DFT results

formula; symmetry; case; method; remark; surface energy [J/m^2]
(100) In2GaAs2Sb surface; I-4m2; 4.3 Å film; r²SCAN+rVV10+SOC; doubtful: it includes the strain energy of another functional's geometry; 0.5
(110) magnesium acetylide surface; P42/mnm; 13.9 Å film; PET-MAD-S 1.6 (machine-learned potential); -; 0.8
(11-20) LuLaO2 surface; R-3m; 10.1 Å film; r2SCAN; -; 1.5
(110) Sr2AgBi surface; Fm-3m; 11.2 Å film; HSE12s; doubtful: it includes the strain energy of another functional's geometry; 0.5
(100) Fe5Pd7 surface; C2/m; 13.2 Å film; r2SCAN; -; 2.2
(010) FeCo2B surface; Pnma; 13.0 Å film; PBEsol; -; 3.3
(010) ScInZnSe3 surface; P21/m; 7.8 Å film; TPSS; doubtful: it includes the strain energy of another functional's geometry; 0.4
Y3RhPd2Sn3; P-62m; (10-10) surface, 19.5 Å film; LDA; doubtful: it includes the strain energy of another functional's geometry; 1.6
Zn2SeTe; Cm; (010) surface, 4.1 Å film; r2SCAN; -; 0.3
(110) MoNiCu2 surface; P4mm; 3.7 Å film; HSE12s; doubtful: it includes the strain energy of another functional's geometry; 1.9
Hf2Ru6C; Fm-3m; (111) surface, 13.7 Å film; r2SCAN; -; 2.7
Ba2TiS3Se; Immm; (010) surface, 9.8 Å film; PET-OMat-S (machine-learned potential); -; 0.3